r²SCAN+rVV10 predicts that B2S2O9 in C2 has a bulk modulus B_0 of 42 GPa.
MPB, on r²SCAN with the gap of HSE06 predicts that wurtzite GaAs in P63mc (remark: the shortest wavelength that was tried) has a lower wavelength bound of a waveguide's anomalous-dispersion regime of 1022 nm.
r²SCAN gives the (20-3) facet of Ta6Mo in C2/m an E_surf of 2.66 J/m2.
PBE0 predicts that CaTe (calcium monotelluride) in Pm-3m (remark: without LO-TO splitting) has an ω_max(Γ) of 81 1/cm.